Computed values

crystal; symmetry; method; result
C12H28Br12Cu6N4Pb; R-3; r2SCAN shifted to the HSE06 gap + SOC; "direct-transition absorption onset at α = 1 × 10⁴ cm⁻¹ 3.49 eV; calculated optical absorption onset relative to Eg 0.04 eV; direct-transition absorption onset at α = 10 × 10⁴ cm⁻¹ 3.58 eV; α_dir(589 nm) 0.00 per μm; ideal PCE at 0.5 μm absorber thickness (direct transitions only) 1.3 %"
SrSeO3; P21/m; DFT (r2SCAN); "4p orbital population per Se atom (occupied states) 2.1; band center ε_4p − E_VBM of occupied Se states -4.80 eV; 2p orbital population per O atom (occupied states) 5.0; band center ε_2p − E_VBM of occupied O states -2.43 eV"
RbYS2; R-3m; r2SCAN+rVV10; "band gap pressure coefficient -41.6 meV/GPa; calculated band gap volume deformation potential 2.02 eV; calculated direct-gap volume deformation potential aV 1.48 eV; bulk modulus of elasticity 48.6 GPa"
AlLa5Te4; I4/m, no. 87; r2SCAN+rVV10; mean atomic volume 33.8 Å^3/atom
BiPd3Sb2; Cmcm, no. 63; DFT (r2SCAN); density of states at the Fermi energy 0.42 per eV per atom
Pd5Mn3; Cmmm, no. 65; DFT (r2SCAN); "average Bader volume per Mn atom 11.2 Å3; average Bader volume per Pd atom 17.0 Å3"
C26H30O19; C2, no. 5; r2SCAN+rVV10; mean atomic volume 8.4 Å^3/atom
NdRu4Sb12; Im-3; DFT (r2SCAN); "C11 205 GPa; C12 53.3 GPa; C44 43.1 GPa"
CuPd2Nb; I4/mmm, no. 139; DFT (r2SCAN); "worst-axis ρ0λ 22.0 ×10⁻¹⁶ Ω m²; transport spin polarization 13 %"
C22H44N2O4; P-1; r2SCAN+rVV10; "shear modulus G 6.3 GPa; elastic modulus 16.5 GPa; Poisson's coefficient ν 0.31; theoretical density 1.22 g cm⁻³; bulk modulus of elasticity 12.2 GPa; universal anisotropy factor AU 17"
Ir4RuSc5; P4/mmm, no. 123; DFT (r2SCAN); "first-neighbor distance r(Sc–Ru) 2.75 Å; first-neighbor distance r(Sc–Ir) 2.77 Å"
HgTl3Rb3Cl8; R-3m, no. 166; r2SCAN+rVV10; "mh* (ab plane) 4.8 m_e; mh* along c 2.1 m_e"